Calculated properties

splitting of surface-bound Mo(N(CH3)2)4 into the adsorbates Mo(CH3NCH2)(N(CH3)2)3 and H on the (110) face of molybdenum carrying 14.3 preadsorbed silicon atoms per nm², surface cell area 1.75 nm² by optB88-vdW//rev-vdW-DF2 (remark: the same calculation in rev-vdW-DF2 missed its lab check on clean surfaces' barriers; an adsorbed state may be short-lived; the surface itself rearranges) -> reverse activation barrier from the separately adsorbed products 2.12 eV
cleavage of NH2* into NH* and H* on Rh(111) with 7.9 NH per nm² preadsorbed, surface cell area 1.01 nm² by optB88-vdW//rev-vdW-DF2 (remark: the same calculation in rev-vdW-DF2 missed its lab check on clean surfaces' barriers; the barrier may be too high, as the path starts above the reactants' lowest state) -> reverse activation barrier from the separately adsorbed products 0.84 eV, energy of the transition state less that on the clean surface, both relative to the gas 1.59 eV
elementary step HCOOH* → CHOH* + O* on EtCp-covered Ru(0001) (1.3 EtCp nm⁻²), surface cell area 1.59 nm² by rev-vdW-DF2 (remark: this method missed its lab check on clean surfaces' barriers; an adsorbed state may be short-lived) -> reverse activation barrier from the separately adsorbed products 1.20 eV
*CO2 → *CO + *O on Ir(111) predosed with oxygen to 5.8 atoms nm⁻², surface cell area 1.03 nm² by RPBE//rev-vdW-DF2 (remark: the barrier may be too high, as the path starts above the reactants' lowest state) -> reverse activation barrier from the separately adsorbed products 1.15 eV, energy of the transition state relative to the gas-phase reactant 1.51 eV, energy of the transition state less that on the clean surface, both relative to the gas 0.42 eV
reaction SiH4* → SiH3* + H* on Si-terminated tetragonal MoSi2(112) precovered with 4.0 N(CH3)2 per nm², surface cell area 1.24 nm² by RPBE//rev-vdW-DF2 (remark: an adsorbed state may be short-lived; the saddle has no imaginary mode on a rigid slab) -> reverse activation barrier from the separately adsorbed products 1.42 eV
fragmentation of adsorbed SiH4 into adsorbed SiH3 and one hydrogen adatom on the Si-terminated (111) face of C54 TiSi2 precovered with chlorine at an areal density of 10.3 atoms/nm², surface cell area 1.36 nm² by optB88-vdW//rev-vdW-DF2 (remark: the same calculation in rev-vdW-DF2 missed its lab check on clean surfaces' barriers; the surface itself rearranges; the layer rearranges into a lower form than its reference; an adsorbed state may be short-lived; the layer has a lower arrangement that the search missed; counts from the reactant's rearranged layer; the top may be too high, as its layer is in a higher form than the reactant's; may include a further rebuilding of the surface) -> reverse activation barrier from the separately adsorbed products 0.89 eV
H loss from SiH4* to give SiH3* and H* on the Si-terminated (111) facet of CoSi2 already carrying 16.1 Si adatoms per nm², surface cell area 1.12 nm² by RPBE//rev-vdW-DF2 -> reverse activation barrier from the separately adsorbed products 1.52 eV, energy of the transition state relative to the gas-phase reactant 0.86 eV
reaction Al(N(CH3)2)2* → Al(N(CH3)2)* + N(CH3)2* on Al-terminated θ-CuAl2(001) precovered with 13.7 O per nm², surface cell area 1.46 nm² by optB88-vdW//rev-vdW-DF2 (remark: the same calculation in rev-vdW-DF2 missed its lab check on clean surfaces' barriers; the surface itself rearranges; the layer rearranges into a lower form than its reference; the layer has a lower arrangement that the search missed; the saddle has no imaginary mode on a rigid slab; may include a further rebuilding of the surface) -> reverse activation barrier from the separately adsorbed products 0.70 eV